Computed values

Within LAK on r²SCAN geometries, an In atom (with a share of the trapped electrons; neighbours O at 2.10, 2.13, 2.31 and 2.34 Å; nearest metal Zn at 2.85 Å; 2.83 Å from the defect) at interstitial H (charge -1; as a hydroxyl; nearest metals Zn at 2.5 Å, Ga at 2.6 Å, Zn at 2.6 Å, Ga at 2.8 Å and In at 2.8 Å) in a-InGaZnO4 (cooling rate 270 K/ps) (remark: such values missed their lab check, which had only other elements; a learned potential made the glass; it may ionize in a larger cell; metals trap two of the electrons, and in HSE06 such forms are almost never as stable as charge +1) is found to have a ¹¹⁵In quadrupolar coupling constant C_Q of -263 MHz and an asymmetry parameter η of the electric field gradient tensor of 0.38.